First-principles data

ZrTaC$_2$ (space group P$\bar{3}$m1) | HSE06 | N(E) within ~0.4 eV of E$_F$: 0.198 states/eV per atom
4Hb-tantalum(IV) sulfide, +1% (0001) biaxial strain | HSEsol | N(E) within ~0.4 eV of E$_F$: 0.446 states/eV per atom
Cu$_5$Ag (space group P2/m) | HSE06 | N(E) within ~0.4 eV of E$_F$: 0.240 states/eV per atom
A15 V$_3$Ir | r2SCAN+SOC | N(E) within ~0.4 eV of E$_F$: 0.708 states/eV per atom
ordered Y$_2$Hf$_{0.5}$Zr$_{0.5}$N$_3$ (space group C2/m), -2.4% (001) biaxial strain | PBEsol | N(E) within ~0.4 eV of E$_F$: 0.183 states/eV per atom | elastic strain energy: 21.79 meV/atom | ⟨σ$_∥$⟩ (tension positive): -11.36 GPa
CoPt4Cd (space group P4/mmm) | AM05 | N(E) within ~0.4 eV of E$_F$: 0.895 states/eV per atom | near-E$_F$ spin polarization: -28.66 % | largest on-site spin moment: 1.999 μ_B
ZrNb4VN6 (space group R3) | HISS | N(E) within ~0.4 eV of E$_F$: 0.223 states/eV per atom
Al$_2$B$_5$N$_6$P (space group R3m), -1.5% (0001) biaxial strain | GFN1-xTB (tight binding) | N(E) within ~0.4 eV of E$_F$: 0.084 states/eV per atom | elastic strain energy: 2.472 meV/atom | ⟨σ$_∥$⟩ (tension positive): -2.753 GPa
Y$_3$ScO (space group Pm$\bar{3}$m) | HSE06 | N(E) within ~0.4 eV of E$_F$: 0.999 states/eV per atom
L12 CrPd$_3$ | PBEsol | N(E) within ~0.4 eV of E$_F$: 1.154 states/eV per atom | largest on-site spin moment: 3.022 μ_B
W$_8$Al$_3$C (space group P422) | BEEF-vdW | N(E) within ~0.4 eV of E$_F$: 0.640 states/eV per atom
VMo (space group P4/nmm), m/n superlattice, m = 2, n = 2 | HISS | N(E) within ~0.4 eV of E$_F$: 0.697 states/eV per atom
TiTaNb4N6 (space group P-6m2) | PBEsol | N(E) within ~0.4 eV of E$_F$: 0.280 states/eV per atom | shear modulus (VRH average): 200.5 GPa | VRH Young's modulus: 501.8 GPa | c$_{11}$: 619.3 GPa | c$_{12}$: 216.7 GPa | c$_{13}$: 171.6 GPa
TaNb$_5$S$_6$ (space group P$\bar{3}$1m), +3% (0001) biaxial strain | LDA (VWN) | N(E) within ~0.4 eV of E$_F$: 0.648 states/eV per atom
TaVS$_5$ (space group P$\bar{1}$) | r²SCAN | N(E) within ~0.4 eV of E$_F$: 0.357 states/eV per atom | shear modulus (VRH average): 39.90 GPa | VRH Young's modulus: 91.78 GPa | isotropic Poisson ratio (VRH): 0.150 | v$_L$ (polycrystal): 4.527 km s⁻¹ | isotropic aggregate V$_S$: 2.905 km s⁻¹
Hf4TaW3Si4 (space group I-42m), -1.5% biaxial strain in the (001) plane | PBEsol (remark: doubtful) | N(E) within ~0.4 eV of E$_F$: 0.462 states/eV per atom
Ag$_3$Cu$_2$ (space group C2/m) | r2SCAN+SOC | N(E) within ~0.4 eV of E$_F$: 0.266 states/eV per atom
CaAgCuSi$_2$ (space group F222) | PBEsol | N(E) within ~0.4 eV of E$_F$: 0.317 states/eV per atom
Pt9MgAl2 (space group P-3m1) | r²SCAN | N(E) within ~0.4 eV of E$_F$: 0.613 states/eV per atom | shear modulus (VRH average): 91.60 GPa | VRH Young's modulus: 242.9 GPa | c$_{11}$: 369.5 GPa | c$_{12}$: 170.1 GPa | c$_{13}$: 156.1 GPa
PtAg (space group Fddd) | PBEsol | N(E) within ~0.4 eV of E$_F$: 0.848 states/eV per atom | maximum zone-centre vibrational frequency of the computational cell: 200.9 1/cm
MnCoAs4 (space group P2/m) | PBEsol | N(E) within ~0.4 eV of E$_F$: 0.445 states/eV per atom | near-E$_F$ spin polarization: -39.00 % | maximum zone-centre vibrational frequency of the computational cell: 348.2 1/cm | largest on-site spin moment: 0.599 μ_B
TaV (space group Pm-3m), 1 + 1 superlattice | GW (G₀W₀@PBEsol) | N(E) within ~0.4 eV of E$_F$: 1.584 states/eV per atom
Mn3PtC (space group P-4m2) | MS-B86bl | N(E) within ~0.4 eV of E$_F$: 0.451 states/eV per atom | largest on-site spin moment: 3.263 μ_B
Ta$_5$WN$_6$ (space group P$\bar{6}$) | N12 | N(E) within ~0.4 eV of E$_F$: 0.284 states/eV per atom